crystal & symmetry & case & theory & remark & result \\
\hline
AlNb0.65Ta0.35O4 & C2/m & random alloy & r²SCAN & - & ΔE$_f$ -3.13 eV atom⁻¹ \\
zinc-blende boron phosphide & - & oxygen-for-phosphorus substitution ($\mathrm{O_{P}}$) & r2SCAN with HSE06 band edges & - & unpaired electron count at charge +1 0.00; unpaired electron count at charge 0 1; unpaired electron count at charge -1 0.00 \\
Sr4Ta2O9 & P63/m & F on O's site, site 12i at 0.08 0.35 0.6 & HSE06 & - & E(1+/0) - E$_{VBM}$ 4.77 eV; E$_{CBM}$ - E(1+/0) 1.12 eV; E(0/1-) - E$_{VBM}$ 5.16 eV; E$_{CBM}$ - E(0/1-) 0.73 eV \\
Ag2Cd3P10 & R3m & P vacancy, site 9b at 0.18 0.82 0.24, in the growth that favours it most & r2SCAN with HSE06 band edges & - & defect formation energy of the +1 charge state for E$_F$ at the valence band edge 0.81 eV; defect formation energy of the 0 charge state for E$_F$ at the valence band edge 1.69 eV; defect formation energy of the -1 charge state for E$_F$ at the valence band edge 2.84 eV \\
LaPt2Ge2 & P21/c & (001) surface, ending in Ge over LaPtGe & r²SCAN & - & surface energy σ 1.15 J m⁻² \\
Ga1 Pt1 Th1 & P$\bar{6}$2m & single antimony impurity atom & r²SCAN & it replaces Ga; with a chemical potential of -0.79 eV for the replaced atom & dissolution energy from the elemental solute -0.40 eV \\
VW3 & Fm-3m & (111) surface, ending in half a plane of V over W & r²SCAN & - & surface energy σ 3.80 J m⁻² \\
cubic LaAlO3 & Pm-3m & neutral La vacancy, La-rich & r²SCAN & - & energy of formation 13.04 eV \\